First-principles data

Compound & Space group & System & Method & Remark & Result & experiment \\
\hline
substitution step from [Si(C$_{3}$H$_{2}$O$_{4}$)(OH)$_{3}$]⁻ to [Si(C$_{3}$H$_{2}$O$_{4}$)$_{2}$(OH)(H$_{2}$O)]⁻ in water (C$_{3}$H$_{4}$O$_{4}$ consumed, H$_{2}$O released) & - & ligand, in any protonation state: malonate & LC-ωPBE-D3(BJ)/SMD//B3LYP-D4 with no outer waters & not checked against measurements, and ωB97M-V/SMD's mean absolute error on binding constants is 8.1 log units & log K$_{eq}$ at 25 °C 0.8 & - \\
α-cristobalite SiO2(101) with 4.9 single silanols per nm² & - & ordered monolayer of the silanetriol C4H12O3Si (O-H* + R-Si(OH)3 → O-Si(OH)2R* + H2O, R = butyl), 4.9 molecules per nm², 2 per cell & r²SCAN+rVV10 on rev-vdW-DF2 geometries & not checked against measurements; the silanes aren't cross-linked & energy change per molecule on reaction of the gas with the uncoated surface (negative if energy is released) -1.00 eV & - \\
Si2H6 adsorbed on bare Ge(100), with buckled dimers (p(2×2)) & - & coverage 0.78 per nm², intact & ωB97M-V//r²SCAN+rVV10 & the same calculation in r2SCAN+rVV10 missed its lab check; at best metastable, as a reacted form is lower in r2SCAN+rVV10 & adsorption energy E$_{ads}$ (negative = exothermic) -0.66 eV & - \\
otherwise H-covered Si(110) & - & band of the Si-H stretch of SiH bonded to Si (one mode per cell) at the reacting site after the step SiH2CH3* → SiH* + CH4(g) (at two bonded surface atoms (Si-SiH2CH3 and Si-H)), 1.3 nm² cell & DFT-PBEsol & not checked against measurements; the product may have lower forms & surface-normal component of the infrared intensity per cell 5.8 km/mol & - \\
bond-breaking step that turns adsorbed CH3C(CH)N into adsorbed CH3C(C)N plus hydrogen adatom on Al/Ni-terminated NiAl(110) & - & - & RPBE//rev-vdW-DF2 & - & energy barrier for the surface reaction from the adsorbed initial state 1.10 eV & - \\
bare TiN(100) versus amorphous SiO2 with 4.1 OH per nm² & - & initial uptake of bis(cyclopentadienyl)ruthenium after the inhibitor acetylacetone (enol) (100 Pa; a layer with a one-molecule gap in each cell wherever it stays), precursor at 10 Pa & transition-state theory on optB88-vdW//r²SCAN+rVV10 (no better than guessing on published processes) & r2SCAN+rVV10 missed its lab check on sticking probabilities; first steps on ideal surfaces, not a film's selectivity; one patch of a glass that a learned potential made; the limits are for a further step that takes 1 s or no time; the slab has a lower form; this approach missed its lab check on selectivity; uptake on TiN(100) may be too low & lower limit of lg(r_TiN(100)/r_SiO$_{2}$) at 150 °C -17.6; lower limit of lg(r_TiN(100)/r_SiO$_{2}$) at 250 °C -17.4; lower limit of lg(r_TiN(100)/r_SiO$_{2}$) at 350 °C -17.3; upper end of the estimated range of log10 of the TiN(100)-to-SiO$_{2}$ uptake rate ratio at 150 °C -10.1; upper end of the estimated range of log10 of the TiN(100)-to-SiO$_{2}$ uptake rate ratio at 250 °C -8.9; upper end of the estimated range of log10 of the TiN(100)-to-SiO$_{2}$ uptake rate ratio at 350 °C -8.1 & - \\
substitutional N on the O site in amorphous In-Ga-O (In:Ga = 1:1) & - & O site with d(O–Ga) = 2.02 Å and d(O–In) = 2.09, 2.17, 2.33 Å in the defect-free cell, ε$_{F}$ at CBM, μ = ½E(N$_{2}$) and ½E(O$_{2}$) & DFT-r2SCAN & a learned potential made the glass; not checked against measurements, and a related check on crystals missed; a single hole may be bound too weakly; one site in one model & E$_{f}$ (q = 0) 4.77 eV & - \\
MoO(NH$_{2}$)$_{2}$ → MoO(NH$_{2}$) + NH$_{2}$ (gas phase) & - & - & r²SCAN-D4//ωB97X-D3(BJ) & not checked against measurements; a ground state's spin is unsure & D_0 3.41 eV & - \\
Rh(Me-amd)(CO)$_{2}$/H$_{2}$O$_{2}$ process for thermal Rh ALD on Rh(111) & - & doses: 10 Pa for 2 s then 100 Pa for 10 s, with 5 s purges, Me-amd: N,N'-dimethylacetamidinate & a mean-field microkinetic model on r²SCAN+rVV10//rev-vdW-DF2 (worse than guessing on published processes) & this model missed its lab check; depends on steps whose barriers are unknown; the model has no sink for the precursor's carbon, so any that stays limits growth; the slab's lower magnetic state isn't used; unlimited, CVD-like growth from an endless supply of gas, with solid C favoured & net GPC (Rh, 400 °C) 13 atoms/nm² & - \\
crystalline germanium (Fd-3m) with 2.0×10²⁰ cm⁻³ of bismuth impurities occupying 0.463% of the lattice sites & - & periodic dopants in charge state q = 0, undoped lattice parameters from r2SCAN, w/o SOC, CB edge taken as E$_{c}$(L) & TASK on r²SCAN geometries & not checked against measurements; the sampled k-points may miss some valleys & E$_{F}$ − E$_{C}$ 0.186 eV & - \\
oxygen-deficient Al-doped rutile TiO$_{2}$ (2 Ti-site Al and 1 O vacancy in 8 f.u.) & - & epitaxial (110) film at a biaxial strain of -2%, most stable of the arrangements tested, Cm phase, in the ideal rutile frame with a ≤ b & DFT (LDA) & the same calculation in r2SCAN+rVV10 missed its lab check; r2SCAN+rVV10 missed a lab check of how strain shifts anatase's soft mode; undoped rutile TiO2 comes out much too soft & soft-mode frequency along the a axis 271 cm-1; soft TO mode frequency for E ∥ b 271 cm-1; soft phonon frequency for polarization along c 196 cm-1; soft-mode share of the a-axis lattice permittivity 0.17; proportion of the ionic dielectric response along b arising from the soft phonon 0.17; Δε$_{soft}$/ε$_{ion}$ along c 0.13 & - \\
Cu & Fm-3m & (320) surface, unreconstructed, vicinal to (110) & RPBE on rescaled PBEsol geometries & not checked against measurements & work function Φ 4.14 eV & Cu (fcc, Fm-3m): work function = 4.65 eV (polycrystal, photoelectric) \\
W_6 cluster on monolayer WSe$_{2}$ & - & most stable 3D or vertical isomer & r²SCAN+rVV10 & - & minimum W–W distance within the cluster 2.40 angstrom; closest contact with a surface Se atom 2.45 angstrom; net Bader charge of the cluster 1.20 e; cluster net spin magnetic moment from Hirshfeld analysis 0.0 μB; adhesion energy relative to the free cluster frozen in its supported geometry (positive = bound) 4.59 eV & - \\
reaction cyclo[CH2CH2CH2CHCH]* → cyclo[CH2CH2CHCHCH]* + H* on Si-terminated TiSi(210) (axes b < c < a) & - & - & RPBE//rev-vdW-DF2 & not checked against measurements & reaction energy with each species adsorbed separately 0.70 eV & - \\
wurtzite ZnO & P6$_{3}$mc & $\mathrm{Cu_{Zn}}$-$\mathrm{V_{Zn}}$ pair, charge -1, spin 1, about Cs symmetry, nucleus: Cu with 4 O at 1.82 to 1.93 Å, part of the defect and with the most spin & DFT-HSE06 & not checked against measurements; rough, as it's sensitive to the k-mesh & e²Qq/h for ⁶³Cu 69.5 MHz; EFG asymmetry (V$_{xx}$ − V$_{yy}$)/V$_{zz}$ 0.61 & - \\
h-BN monolayer, free-standing, with a 21.8° tilt grain boundary of 5- and 7-membered rings with like-atom B-B bonds, and one Y atom & - & saddle-point geometry for through-sheet diffusion & r²SCAN+rVV10 & - & z − z$_{mid}$, with z$_{mid}$ the mid-plane of the sheet -0.19 angstrom; net Bader charge of Y 1.89 e; Hirshfeld magnetic moment of Y 0.27 μB; spin moment of the whole cell (N↑ − N↓) 1 μB; r$_{min}$(Y–N) 2.07 angstrom; r$_{min}$(Y–B) 2.46 angstrom & - \\